Calculated properties

bare W(110) slab, surface W atom (bonded to H and 10 W, and to C of the adsorbate; level with the adsorbate-free surface's top heavy atom; one of 2 alike) beside the adsorbed product of the step Et* → CH2=CH2* + H* (earlier: Et is adsorbed alone), adsorbed at a surface density of 0.88 × 10¹⁴ per cm² | PBEsol ΔSCF on r²SCAN+rVV10 geometries (remark: its lab check passed, but had no case like this; the product may have lower forms) | W 4f7/2 binding energy (referenced to the Fermi level, calibrated to one measured line) 31.22 eV | W 4f7/2 binding energy shift relative to the substrate peak -0.17 eV
bare Pt(111) slab, W atom (in Cl3W; bonded to 3 Cl, and to 3 Pt of the surface) of the adsorbed product of the step WCl4* → WCl3* + Cl* (earlier: WCl5 dissociates at its bond to Cl), adsorbed at a surface density of 0.94 × 10¹⁴ per cm² | r²SCAN ΔSCF on r²SCAN+rVV10 geometries (remark: its lab check passed, but had no case like this; the program warned about the relaxation's electronic state; its calibration, in a metal, may not carry over; the product may have lower forms; less sure for a transition metal in a compound) | W 4f7/2 binding energy (referenced to the Fermi level, calibrated to one measured line) 33.14 eV